Computed values

When Ca1 Mo1 O6 Sr2 (Fm3̄m) (at 4.5 GPa) is calculated with DFT (PBE), the average electron effective mass is 0.86 m_e.

When Na1 P2 Sb1 Se6 (C2) is calculated with r²SCAN+rVV10, the average electron effective mass is 0.68 m_e.

When ordered Mg₀.₅Zn₀.₅Sn₀.₅Ge₀.₅O₃ (R3) (at 4 GPa) is calculated with RPBE, the average electron effective mass is 0.27 m_e.

When SnZn3S4 (Pm) is calculated with rev-vdW-DF2, the average electron effective mass is 0.51 m_e.

When ordered Ga₀.₄Al₀.₆Sb (Imm2) (-2.25% biaxial strain in the (100) plane, other dimensions held) is calculated with DFT-LDA, the average electron effective mass is 0.15 m_e.

When vacancy-ordered double perovskite Rb2SnBr6 (Fm-3m) (+1% biaxial strain in the (110) plane, other dimensions held) is calculated with DFT (PBE), the average electron effective mass is 0.41 m_e.

We ran DFT (r2SCAN) on ordered In₀.₅Al₀.₅N (P6̄m2) (at 8 GPa) and found that its average electron effective mass is 0.18 m_e.

When Ga5 In1 S2 Se4 (Cm) (+3.6% biaxial strain in the (100) plane, other dimensions held) is calculated with PBE+D3(BJ), the average electron effective mass is 0.11 m_e.